DFT results

When a (100)-oriented surface of RuRhZnSn (F4̄3m) (terminated by a half-occupied layer of ZnSn over RuRh) is calculated with r²SCAN, the work function is 4.42 eV. When Oᵢ in yttrium orthoscandate (P6₃cm) (in the growth limit that most favours this defect) is calculated with r2SCAN with HSE06 band edges, the formation energy with Fermi level at valence band top (charge +1) is 1.44 eV, the formation energy with Fermi level at valence band top (charge 0) is 2.23 eV, the formation energy with Fermi level at valence band top (charge -1) is 4.41 eV and the formation energy with Fermi level at valence band top (charge -2) is 6.09 eV. When F vacancy in BaSrAg2Te2F2 (P4mm) is calculated with DD-RSH-CAM, the transition level above valence band (+1/0) is 1.81 eV, the transition level below conduction band (+1/0) is 1.05 eV, the transition level above valence band (0/-1) is 2.80 eV and the transition level below conduction band (0/-1) is 0.06 eV. We ran r²SCAN on a vacancy of O next to a vacancy of O in hexagonal La2O3 (P-3m1) and found that its transition level above valence band (-3/-4) is 4.28 eV. We ran r²SCAN on the (10-10) surface of In2TeO6 (P321) (ending in 2 O over O, from the bulk band edges) and found that its electron affinity is 6.41 eV. When Mgᵢ in Mg₆SeS₅ (C2/m) (in the growth limit that most favours this defect) is calculated with r2SCAN with HSE06 band edges (remark: further charges may be stable), the formation energy with Fermi level in mid gap is 1.78 eV. When Hᵢ in perovskite caesium calcium fluoride (in the growth limit that most favours this defect) is calculated with r2SCAN with HSE06 band edges, the formation energy with Fermi level at valence band top (charge +1) is -3.03 eV, the formation energy with Fermi level at valence band top (charge 0) is 3.52 eV and the formation energy with Fermi level at valence band top (charge -1) is 9.19 eV. We ran DD-RSH-CAM on Li_Ga in hexagonal gallium(III) nitride and found that its transition level above valence band (-1/-2) is 1.69 eV and its transition level below conduction band (-1/-2) is 1.94 eV. We ran r2SCAN with HSE06 band edges on interstitial H in Bi2CuSbO6 (P21/c) (in the growth that favours it most) and found that its formation energy with Fermi level in mid gap is 0.77 eV. When a (112̄1)-oriented surface of TmAuIn (P6̄2m) (terminated by AuIn over Tm) is calculated with r²SCAN, the work function is 4.22 eV. When Hᵢ in CsKZrS₃ (C2/c) is calculated with HSE06, the transition level above valence band (+1/-1) is 2.08 eV and the transition level below conduction band (+1/-1) is 0.92 eV. When iron dissolved at low concentration in Co₃Ga₂Ge (Cmmm) is calculated with r²SCAN (remark: it replaces Ge; with a chemical potential of -0.21 eV for the replaced atom), the heat of solution from its element is -1.04 eV.